Computed values

Compound  Symmetry  Theory  Lowest zone-center optical phonon frequency (negative if imaginary) [cm⁻¹]
Hf3NbCN3  Amm2  PET-OMat-S (machine-learned potential)  87.83
RhTi$_{4}$Al$_{5}$  P4/mmm  HISS  83.62